First-principles data

Pd₃PtY₄ [Pm] by r2SCAN (remark: metallic, and in good metals electrons carry most of the heat) → B/G ratio 3.18, longitudinal wave speed cL 4.06 km s⁻¹, transverse acoustic velocity 1.91 km s⁻¹, Debye velocity 2.15 km s⁻¹, Debye temperature 228 K, κph,min 0.56 W/(m K)